DFT results

- tetragonal MoLa₂O₆ [I-42m]: HSE06 net magnetic moment 0.00 μB/atom
- Ba11BiCu6W6O36 [P1]: HSE06 net magnetic moment 0.02 μB/atom
- monoclinic Sm₂(O₂)(SeO₃)₂·2H₂O [P2₁/c], (10-1) slab: r²SCAN+rVV10 surface energy 0.54 J/m2
- YAsO4 [P4/nbm]: HSE06 with spin-orbit coupling where it matters, at 300 K density-of-states mass of the electrons in HSE06 0.71 mₑ
- ScBe4C2N [R3m]: r2SCAN volume 7.9 Å³/atom
- cubic IrFeTa₆ [Pm-3], (100) slab: r2SCAN surface energy 2.97 J/m2
- monoclinic Ta₃₇Se₃₀ [Pm]: r²SCAN+rVV10 (remark: the magnetic order is undecided) lead of parallel spins over the best other order -3 meV per magnetic atom
- orthorhombic NbBBi [Cmcm]: r2SCAN bulk modulus 48 GPa